With BLYP, we obtain for the (010) surface of Ni₃Sb₂As₂ (P2₁/c, #14) (9.5 Å film) (remark: doubtful: it includes the strain energy of another functional's geometry) a specific surface energy of 0.46 J/m^2.
Calculations on the (110) surface of MnPd4Cu4 (I4/mmm) (11.1 Å film) with r2SCAN meta-GGA (remark: doubtful: it includes the strain energy of another functional's geometry) yield a specific surface energy of 1.57 J/m^2.